Task: estimate the PBE result for TaVS5 (I4mm, tetragonal).
Answer: density of states N(E) averaged over approximately EF ± 0.2 eV 0.601 states/eV per atom

Q: What does PBE give for AuCuSn2 (P-3m1) (-3% uniaxial strain along [1-100])?
A: The density of states N(E) averaged over approximately EF ± 0.2 eV is 0.347 states/eV per atom, the ⟨vF⟩ is 10.98 10⁵ m/s and the applied uniaxial stress (σ > 0 for tension) is -1.517 GPa.

Q: What does PBEsol give for In3B5As8 (Pm, monoclinic)?
A: The theoretical density is 5.911 g/cm3, the ⟨dNN⟩ is 2.124 Å, the cell parameter a is 6.311 Å, the unit-cell parameter b is 3.329 Å, the lattice parameter c is 13.45 Å and the lattice parameter β (conventional cell) is 97.09 degrees.

Task: estimate the r2SCAN result for a 2D sheet of ordered In0.5Ga0.5Te (remark: doubtful).
Answer: VBM depth below vacuum 5.64 eV

Q: What does PET-MAD-S 1.6 (machine-learned potential) give for B11 TiAg (P4/nmm) (-1.5% uniaxial strain along [100])?
A: The softest optical mode frequency at q = 0 (negative if unstable) is 92.35 cm^-1.

Q: What does HSE06+D3(BJ) give for zinc metasilicate (Cm, monoclinic) (+2% uniaxial strain along [001])?
A: The calculated band gap is 2.85 eV.

Task: estimate the PBE result for La2MnFeO6 (R-3, rhombohedral).
Answer: cell parameter a 5.570 Å, lattice parameter c 13.31 Å, theoretical density 6.750 g/cm3 and ⟨dNN⟩ 2.047 Å

Q: What does PBE+D3(BJ) give for SnMgSe2 (P4mm, tetragonal) (at 3 GPa)?
A: The cell volume per atom is 22.9 Å³/atom.

Task: estimate the r2SCAN+D3(BJ) result for Ge2SiC (P-6m2, hexagonal) (at 0.5 GPa).
Answer: cell parameter a 3.653 Å, lattice parameter c 7.266 Å, theoretical density 3.666 g/cm3, ⟨dNN⟩ 2.109 Å, d_min(Ge–first shell) 2.109 Å and longest Ge–neighbour distance in the first coordination sphere 2.109 Å

Task: estimate the revPBE result for ordered Sc0.75In0.25N (C2/m, monoclinic) (-1% biaxial strain in the (001) plane).
Answer: calculated band gap 1.02 eV

Q: What does HSEsol give for ordered Sn0.25Si0.25Ge0.5 (P-4m2, tetragonal)?
A: The calculated band gap is 0.55 eV.

Task: estimate the PBE result for ordered Ga0.25Al0.75N (P-43m, cubic) (-1% biaxial strain in the (001) plane).
Answer: cell volume per atom 10.8 Å³/atom